According to DFT-PBEsol, GaPt12Mn3 (P4/mmm, no. 123) has a formation energy of -0.35 eV/atom.
According to DFT (r2SCAN), TaHfSi (I4/mmm, no. 139) has a formation energy of -0.70 eV/atom.
According to hybrid DFT (HSE06), In3NiRh2Y3 (P-62m, no. 189) (remark: doubtful: it includes the strain energy of another functional's geometry) has a formation energy of -0.83 eV/atom.
At the DFT (r2SCAN) level, NiMgO3 (R-3, no. 148) shows a formation energy of -1.74 eV/atom.
At the hybrid DFT (HSE06) level, Pb4Sr2Te3Se3 (C2/m, no. 12) shows a formation energy of -1.02 eV/atom.
At the MACE-MPA-0 (machine-learned potential) level, Pt2IrMo3 (P2/m, no. 10) shows a formation energy of -0.33 eV/atom.
At the r²SCAN+rVV10 level, Cu5Ni4 (I4/mmm, no. 139) (remark: doubtful: it includes the strain energy of another functional's geometry) shows a formation energy of 0.05 eV/atom.
At the vdW-DF-cx level, Ta2W5 (C2/m) (remark: doubtful: it includes the strain energy of another functional's geometry) shows a formation energy of -0.10 eV/atom.
At the DFT (r2SCAN) level, ZrInSn (Cmcm) shows a formation energy of -0.42 eV/atom.
According to DFT-PBEsol, AlInSc2N4 (P4mm, no. 99) has a formation energy of -1.21 eV/atom.
At the DFT-PBEsol level, Zn2HgS2Se (P3m1, no. 156) shows a formation energy of -0.54 eV/atom.
At the DFT-PBEsol level, Sn5Mg (P-62m, no. 189) shows a formation energy of -0.05 eV/atom.
At the DFT (r2SCAN) level, GaPd2La (R-3m, no. 166) shows a formation energy of -0.87 eV/atom.
According to BEEF-vdW, Y4Ag2InGa (R-3m) (remark: doubtful: it includes the strain energy of another functional's geometry) has a formation energy of -0.44 eV/atom.
At the DFT (r2SCAN) level, Sc3AsS (P21/m, no. 11) shows a formation energy of -1.50 eV/atom.
According to DFT (r2SCAN), Au3KCs2C6 (C2/m, no. 12) has a formation energy of 0.07 eV/atom.